Computed values

A niobium-on-hafnium substitution next to a scandium-on-hafnium substitution (Nb_Hf–Sc_Hf) in monoclinic HfO2 (P2_1/c) (charge -1, spin 1/2, about C1 symmetry, nucleus: Sc with 7 O at 2.06 to 2.31 Å, part of the defect, 3.85 Å from the atom with the most spin) was studied in DD-PBE0 on HSE06 geometries (remark: not checked against measurements), where its C_Q(⁴⁵Sc) equals -8.51 MHz.